Computed values

GGA-PBEsol gives a CoCuNi₂(110) slab [P4/mmm, #123] (film thickness 5.2 Å) a work function of 4.96 eV.
BEEF-vdW gives an In₈Sr(100) slab [I4/mmm, #139] (film thickness 19.6 Å) (remark: doubtful: the cells may differ in a second way, such as a distortion that only some of them made, so their differences needn't come from the stated change) a work function of 4.03 eV.
GGA-PBEsol predicts that an AsNb₃P₂(010) slab [Fdd2, #43] (film thickness 3.6 Å) has a work function of 4.31 eV.
HSE predicts that a (10-11) film of AlB2 (about 10 Å thick, with Ti for the outermost Al) has a work function of 4.33 eV.
HISS gives an AsTe₂(101̄1) slab [P3̄m1, #164] (film thickness 15.0 Å) a work function of 4.81 eV.
r²SCAN gives a CrIr₂Pd(112̄0) slab [R3̄m, #166] (film thickness 13.4 Å) a work function of 4.70 eV.
r²SCAN predicts that a CoNi₅(001) slab [P2/m, #10] (film thickness 18.0 Å) has a work function of 4.86 eV.
r²SCAN gives an Ag₂Pd₃Sn(010) slab [C2/m, #12] (film thickness 4.2 Å) a work function of 4.59 eV.
GGA-PBEsol predicts that an ordered W₀.₅Mo₀.₅Al(110) slab [P4mm, #99] (film thickness 9.1 Å) has a work function of 4.55 eV.
vdW-DF2 predicts that a Mo₃NbTaW(001) slab [P2₁/m, #11] (film thickness 8.5 Å) has a work function of 4.45 eV.
WC predicts that a GaIn₂Zr(100) slab [I4/mmm, #139] (film thickness 8.2 Å) has a work function of 4.24 eV.
GGA-PBEsol gives a CoPt₂Rh₆(100) slab [C2/m, #12] (film thickness 21.6 Å) a work function of 4.90 eV.
HSE06+D3(BJ) gives a 2D slab of S₂SnTe₂Zr [Pm, #6] (1L) (remark: doubtful) a work function of 5.58 eV.
vdW-DF2 gives the (10-10) surface of PdNi5 [P-3m1] (4.4 Å film) a work function of 4.85 eV.
HSE predicts that a Cu₃Rh(100) slab [I4/mmm, #139] (film thickness 3.7 Å) has a work function of 4.58 eV.
GGA-PBEsol predicts that a Co₂CuTi₃(101̄0) slab [P3̄m1, #164] (film thickness 14.5 Å) has a work function of 3.88 eV.
r²SCAN gives a (10-10) film of V2W (about 11 Å thick ({211} on the underlying cubic axes), with Nb for the outermost V) a work function of 3.51 eV.
GGA-PBEsol predicts that a CsCl-type ScZn(110) slab (film thickness 4.7 Å) has a work function of 3.76 eV.
GGA-PBEsol predicts that the (0001) surface of Co2Si3 [P-3m1] (13.9 Å film) has a work function of 4.70 eV.
optPBE-vdW gives the (100) surface of BaCaPt [P4/nmm] (4.7 Å film) a work function of 2.55 eV.
GGA-PBEsol gives a MoN₄Ti₄(001) slab [I4/m, #87] (film thickness 8.4 Å) a work function of 3.20 eV.
r²SCAN predicts that the (101) surface of Zr5Mo [P4/mmm] (6.4 Å film) has a work function of 3.39 eV.
GGA-PBEsol predicts that the (112̄0) facet of MoN₂ (molybdenum dinitride) [P6̄m2, #187] (film thickness 11.5 Å) has a work function of 3.39 eV.
HLE17 gives the (110) surface of CrNi4 [I4/m] (7.8 Å film) a work function of 4.92 eV.
r2SCAN+SOC gives a Rh₃Ru(0001) slab [P6₃/mmc, #194] (film thickness 8.6 Å) a work function of 5.20 eV.
DFT-LDA predicts that a (112̄0) slab of CoFe₆ (roughly 10 Å in thickness, a {321} face of the cubic parent, outermost iron substituted with manganese) has a work function of 4.28 eV.
HSE gives a Hf₃RhS₆(112̄0) slab [R3̄, #148] (film thickness 6.1 Å) a work function of 4.69 eV.
r²SCAN predicts that a Pd₅Zr₃(110) slab [P4/mmm, #123] (film thickness 12.2 Å) has a work function of 4.00 eV.
GGA-PBEsol gives a Mo₄V(010) slab [C2/m, #12] (film thickness 8.7 Å) a work function of 4.67 eV.
r²SCAN predicts that a FeLa(112̄0) slab [R3̄m, #166] (film thickness 3.9 Å) (remark: doubtful) has a work function of 3.01 eV.
rev-vdW-DF2 gives a Pd₅Sc₄Zr(101) slab [P4/mmm, #123] (film thickness 9.5 Å) a work function of 3.71 eV.
r²SCAN gives the (110) surface of Ca5Mg [P4/mmm] (5.6 Å film) a work function of 2.76 eV.